Calculated properties

| formula | system | theory | remark | shortest pseudocubic lattice parameter [Å] | intermediate pseudo-cubic cell parameter [Å] | longest pseudocubic lattice parameter [Å] |
|---|---|---|---|---|---|---|
| monoclinic Hf0.5Zr0.5O2, space group P21/c, doped with scandium (6.25% of cation sites) and containing 1.56% compensating oxygen vacancies | clamped to the polar phase's (001) plane at +3% biaxial strain, in its own lowest orientation, one quasi-random Hf15Zr15Sc2O63 cell | DFT (LDA) | not checked against measurements | 5.050 | 5.146 | 5.343 |
| antipolar orthorhombic (Pbca) HfO2 with Ta on 6.25% of the cation sites and N on 3.12% of the anion sites | stress-free, one quasi-random Hf30Ta2O62N2 cell | DFT (LDA) | not checked against measurements | 4.943 | 5.000 | 5.170 |
| tetragonal (P42/nmc) HfO2 with Gd on 12.5% of the cation sites and Nb on 12.5% of the cation sites | stress-free, one quasi-random Hf24Gd4Nb4O64 cell | DFT-HSE06 | not checked against measurements; the tetragonal cell is distorted, and is tetragonal only on average | 5.108 | 5.123 | 5.198 |
| non-polar orthorhombic (Pbcn) HfO2 with uncompensated vacancies on 1.56% of the O sites | clamped to the polar phase's (001) plane at -2% biaxial strain, in its own lowest orientation, Hf32O63 cell | DFT-PBEsol | not checked against measurements | 4.916 | 5.122 | 5.716 |
| La-doped t-HfO2 (P42/nmc) with 6.25% cation substitution, 1.56% charge-compensating and 1.56% uncompensated O vacancies per O site | stress-free, one quasi-random Hf30La2O62 cell | DFT-PBEsol | not checked against measurements; the tetragonal cell is distorted, and is tetragonal only on average | 5.105 | 5.108 | 5.142 |
| antipolar orthorhombic (Pbca) ZrO2 with Ce on 12.5% of the cation sites, with the dopants filling adjacent cation planes in turn, normal to the polar phase's c axis | stress-free, Zr28Ce4O64 cell | r²SCAN+rVV10 | - | 5.091 | 5.135 | 5.293 |
| monoclinic La:ZrO2 (space group P21/c) with 6.25% La on the cation sublattice, 1.56% compensating vacancies on the O sublattice and sequential dopant filling of adjacent cation layers perpendicular to the polar phase's c axis | stress-free, Zr30La2O63 cell | DFT-PBEsol | not checked against measurements | 5.172 | 5.239 | 5.322 |
| tetragonal (P42/nmc) Hf0.5Zr0.5O2 with La on 6.25% of the cation sites and compensating vacancies on 1.56% of the O sites | stress-free, one quasi-random Hf15Zr15La2O63 cell | r²SCAN+rVV10 | not checked against measurements; the tetragonal cell is distorted, and is tetragonal only on average | 5.109 | 5.117 | 5.203 |
| Ce-doped m-Hf0.5Zr0.5O2 (P21/c), 6.25 cat% Ce | clamped to the polar phase's (111) plane at +1% biaxial strain, in its own lowest orientation, one quasi-random Hf15Zr15Ce2O64 cell | r²SCAN+rVV10 | not checked against measurements | 4.964 | 5.105 | 5.320 |
| antipolar orthorhombic (Pbca) ZrO2 with Sc on 6.25% of the cation sites and compensating vacancies on 1.56% of the O sites | clamped to the polar phase's (001) plane at +1% biaxial strain, in its own lowest orientation, one quasi-random Zr30Sc2O63 cell | DFT-PBEsol | not checked against measurements | 4.989 | 5.100 | 5.299 |
| tetragonal (P42/nmc) ZrO2 co-doped with 3.12 at.% Ba and 6.25 at.% Ta (cation basis) | stress-free, one quasi-random Zr29Ta2BaO64 cell | DFT-r2SCAN | not checked against measurements; the tetragonal cell is distorted, and is tetragonal only on average | 5.121 | 5.121 | 5.309 |
| antipolar Pbca-ZrO2 with 6.25% of the host cations replaced by aluminum and 1.56% of the oxygen sites left vacant to compensate | clamped to the polar phase's (001) plane at +3% biaxial strain, in its own lowest orientation, one quasi-random Zr30Al2O63 cell | DFT-r2SCAN | not checked against measurements | 4.907 | 5.206 | 5.434 |
| antipolar orthorhombic (Pbca) ZrO2 with Ga on 6.25% of the cation sites and Ta on 6.25% of the cation sites | stress-free, one quasi-random Zr28Ga2Ta2O64 cell | DFT-PBEsol | not checked against measurements | 4.996 | 5.051 | 5.222 |
| Sc/Ta co-substituted Hf0.5Zr0.5O2 (monoclinic, P21/c) with cation fractions of 3.12% and 3.12%, respectively | stress-free, one quasi-random Hf15Zr15ScTaO64 cell | DFT-PBEsol | not checked against measurements | 5.106 | 5.187 | 5.277 |
| Ba-doped orthorhombic Pbcn HfO2 with 3.12% of cation sites doped and charge-compensating O vacancies on 1.56% of O sites | clamped to the polar phase's (001) plane at -3% biaxial strain, in its own lowest orientation, one quasi-random Hf31BaO63 cell | DFT-r2SCAN | not checked against measurements | 4.882 | 5.111 | 5.822 |
| tetragonal (P42/nmc) Hf0.5Zr0.5O2 with P on 12.5% of the cation sites and compensating vacancies on 3.12% of the cation sites | stress-free, one quasi-random Zr14Hf13P4O64 cell | r²SCAN+rVV10 | not checked against measurements; the tetragonal cell is distorted, and is tetragonal only on average | 5.026 | 5.031 | 5.277 |